Simulation summary

At the PBEsol level, ordered Mo0.5W0.5O3 [P4mm] (remark: doubtful: the cell and its end members may not have kept one structure) shows a mixing energy relative to WO3 and MoO3 in the P4/nmm structure of 3.369 meV atom⁻¹.